DFT results

[PET-MAD-S 1.6 (machine-learned potential)] MgCu₂SiSeTe₃ [Cm], +0.75% (001) biaxial strain: wavenumber of the lowest-lying optical phonon at the Brillouin zone centre (negative if imaginary) = 55.30 1/cm
[DFT (PBEsol)] strontium iridium germanide SrIrGe₂ [R3̄m]: elastic stiffness coefficient c13 = 50.67 GPa, elastic stiffness coefficient c33 = 90.74 GPa, elastic stiffness coefficient c44 = 45.74 GPa, intraband plasma frequency ωp (isotropic average) = 3.896 eV, free-carrier plasma energy in the ab plane = 4.551 eV, intraband plasma frequency ωp (E ∥ c) = 2.025 eV